Simulation summary

Experimentally, Ni2GeO4 (Fd-3m) has an ordered moment of 2.2 μB (spinel, for Ni, neutron diffraction). Within r2SCAN+rVV10, spinel Ni2GeO4 is found to have a maximum local spin moment of 1.675 μ_B. Within r2SCAN+D3(BJ), Bi3S4 (space group R-3m) is found to have an electronic density of states near the Fermi level (within about 0.2 eV) of 0.333 states/eV per atom. AlAgZr2 (space group I4/mmm) was studied in PBEsol, where its enthalpy of formation equals -0.27 eV per atom. Within HSE06, Cd incorporated on the In sublattice (site 1 of 5) in AlIn5P2As4 (space group P1) (1 in 15) (remark: doubtful: the k-mesh, or the interpolation on it, may be too coarse) is found to have a theoretical width of the largest electronic gap close to EF of 0.871 eV.